Crystal	Case	Functional	Remark	⁹¹Zr anisotropic hyperfine coupling constant b (A∥ = a + 2b) [MHz]
m-ZrO2	H_i-H_i pair, charge -1, spin 1/2, about C1 symmetry, nucleus: Zr with 7 O at 2.06 to 2.28 Å, 3.32 Å from the atom with the most spin	PBEsol on HSE06 geometries	hardly checked against measurements for such a metal; this charge is never the stable one; the orbital term is left out, and may be large; the isotropic part lacks core polarization	-1.59